Computed values

compound & system & functional & remark & result \\
\hline
HCOOH(ad) on a Ru(10$\bar{1}$5) slab preloaded with 1.8 acac ligands per nm² & 1.69 nm² cell, acac: acetylacetonate & optB88-vdW//rev-vdW-DF2 & the same calculation in rev-vdW-DF2 missed its lab check on clean surfaces & E$_{ad}$ (negative = bound) -1.47 eV \\
Al(hfac)Cl2 adsorbed on Al/Cu-terminated θ-CuAl2(101) & hfac: hexafluoroacetylacetonate & optB88-vdW//rev-vdW-DF2 & the same calculation in rev-vdW-DF2 missed its lab check; the surface itself rearranges & E$_{ad}$ (negative = bound) -1.92 eV; E$_{f}$ vs. Al(s), HCl(g), H$_{2}$O(g), CH$_{4}$(g), HF(g) and H$_{2}$(g) 3.31 eV \\
Si(OEt)4 adsorbed on bare GaN(10-10) & coverage 0.55 per nm², intact & ωB97M-V//r²SCAN+rVV10 & not checked against measurements; partly dissociated, with a bond stretched by over 18% & energy of adsorption, negative when adsorption is favorable -3.84 eV \\
I adatom on Si-terminated tetragonal MoSi$_{2}$(112) at a C$_{6}$H$_{6}$ precoverage of 1.8 nm⁻² & 1.65 nm² cell & RPBE//rev-vdW-DF2 & the same calculation in rev-vdW-DF2 missed its lab check on clean surfaces; an adsorbed state may be short-lived & E$_{ad}$ (negative = bound) -2.09 eV \\